First-principles data

Formula  Symmetry  System  Theory  Remark  Defect formation energy [eV]
ordered In0.25Al0.75Sb  I-42m, tetragonal  v_Al⁰ center (site 1 of 2), vs. pure elements, 32 atoms/cell  HSE06 hybrid DFT  doubtful: it includes the strain energy of another functional's geometry  3.3
As5Ga7P2  Cm, monoclinic  v_As⁰ center (site 5 of 5), vs. pure elements, 28 atoms/cell  PET-OMat-S (machine-learned potential)  -  2.9
AgCu7 intermetallic  Cmmm, orthorhombic  v_Ag⁰ center, supercell of 32 atoms, under copper-rich conditions  BEEF-vdW  doubtful: it includes the strain energy of another functional's geometry  0.9
calcium ruthenium nickel germanide (Ca2RuNiGe2)  P-4m2, tetragonal  Ge_Ca⁰ center, vs. pure elements, 24 atoms/cell  HSE06 hybrid DFT  doubtful: it includes the strain energy of another functional's geometry  1.4
Y2Ni2Te  P-6m2  neutral Ni interstitial, 35-atom cell, from the pure elements  HSE06 hybrid DFT  doubtful: it includes the strain energy of another functional's geometry  0.2
BaCoS2O8  C2/m  neutral Co interstitial, 36-atom cell, from the pure elements  vdW-DF2  doubtful: it includes the strain energy of another functional's geometry  2.8
Al4AsGaP4  Cm, monoclinic  v_P⁰ center (site 1 of 4), vs. pure elements, 30 atoms/cell  r2SCAN meta-GGA  -  4.8
ZrCuAl2 intermetallic  P4/mmm, tetragonal  v_Cu⁰ center, vs. pure elements, 32 atoms/cell  DFT (PBEsol)  -  1.8
InGa2AlAs4  C2/m  neutral As-on-Ga antisite, 32-atom cell, from the pure elements  WC  doubtful: it includes the strain energy of another functional's geometry  0.6
lanthanum chromium aluminum germanide (La3CrAl3Ge2)  P31m, trigonal  v_Ge⁰ center, vs. pure elements, 27 atoms/cell  r2SCAN meta-GGA  doubtful  2.3
Ti3RuCu2 intermetallic  P4/mmm, tetragonal  v_Ti⁰ center (next to 4 Cu and 4 Ru), vs. pure elements, 24 atoms/cell  r2SCAN+D3(BJ)  doubtful: it includes the strain energy of another functional's geometry  2.9
TiNi9Zn2  P4/mmm  neutral Ni vacancy (site 2 of 4), 48-atom cell, from the pure elements  DFT (PBEsol)  -  1.5
VCrIr6 intermetallic  P-6m2, hexagonal  neutral vanadium-on-iridium antisite defect (site 1 of 2), vs. pure elements, 24 atoms/cell  r2SCAN meta-GGA  -  -0.3
titanium tantalum silicide (Ti2TaSi6)  C222, orthorhombic  Ta_Ti⁰ center, vs. pure elements, 36 atoms/cell  PET-OMat-S (machine-learned potential)  -  0.2
Ta5NbMo6 intermetallic  Immm, orthorhombic  B_i⁰ center, vs. pure elements, 24 atoms/cell  r2SCAN+SOC  doubtful: it includes the strain energy of another functional's geometry  1.2
As4In7N2P  Imm2, orthorhombic  v_N⁰ center (site 1 of 2), vs. pure elements, 28 atoms/cell  DFT (PBEsol)  -  0.1
ordered Hf0.5Zr0.5  P-6m2, hexagonal  v_Hf⁰ center, 36-atom supercell at +3% equibiaxial strain parallel to (0001), Hf-rich growth conditions  PET-OMAD-S (machine-learned potential)  -  2.3
La3Rh2Pt7 intermetallic  C2/m, monoclinic  v_Rh⁰ center, vs. pure elements, 36 atoms/cell  DFT (PBEsol)  -  0.8
TiAl (titanium aluminide)  P3m1, trigonal  v_Al⁰ center (site 2 of 5), supercell of 40 atoms, under aluminum-rich conditions  DFT (PBEsol)  -  1.1
Mo3Se6Te2W  P-6m2, hexagonal  W_Mo⁰ center (site 1 of 2), vs. pure elements, 36 atoms/cell  HSE06 hybrid DFT  doubtful: it includes the strain energy of another functional's geometry  0.4
COZr4  Pnc2, orthorhombic  v_Zr⁰ center (next to 2 C and 1 O), vs. pure elements, 24 atoms/cell  r2SCAN meta-GGA  -  4.0
AsBiSb2Sc4  P2/m, monoclinic  Bi_As⁰ center, vs. pure elements, 32 atoms/cell  PET-OMAD-S (machine-learned potential)  -  1.2
hafnium titanium nitride (HfTi4N)  P-1, triclinic  Hf_Ti⁰ center (14-fold site), vs. pure elements, 36 atoms/cell  DFT (PBEsol)  -  0.3
S4Se3TeZn8  P3m1, trigonal  v_S⁰ center (site 3 of 4), vs. pure elements, 48 atoms/cell  r2SCAN meta-GGA  -  4.1
V2O5 (vanadium pentoxide)  Fdd2, orthorhombic  Va_O⁰ center (site 2 of 3), supercell of 28 atoms, under oxygen-rich conditions  WC  doubtful: it includes the strain energy of another functional's geometry  5.3
scandium zinc chromium oxide (ScZnCrO4)  Imma, orthorhombic  Cr_Sc⁰ center, vs. pure elements, 28 atoms/cell  DFT (PBEsol)  -  3.8
plutonium oxide (PuO)  R-3m, rhombohedral  v_O⁰ center, supercell of 28 atoms, under plutonium-rich conditions  PET-OMat-S (machine-learned potential)  doubtful  0.6
CdHg5Se2Te4  Cm  neutral Te vacancy (site 1 of 4), 36-atom cell, from the pure elements  DFT (PBEsol)  -  1.5
lanthanum tin iodide (La2SnI2)  P-3m1, trigonal  Ar_i⁰ center, vs. pure elements, 35 atoms/cell  SCAN  doubtful: it includes the strain energy of another functional's geometry  0.9
CsNa2YBr6  R3  neutral Br-on-Na antisite (site 2 of 2), 30-atom cell, from the pure elements  HSE06 hybrid DFT  -  3.8
Sr2HfSnO6  P21/c  neutral Sn-on-Sr antisite, 40-atom cell, from the pure elements  r2SCAN meta-GGA  -  5.1
rubidium vanadium fluoride (Rb2VF4)  I4/mmm, tetragonal  Va_Rb⁰ center, vs. pure elements, 28 atoms/cell  DFT (PBEsol)  -  1.0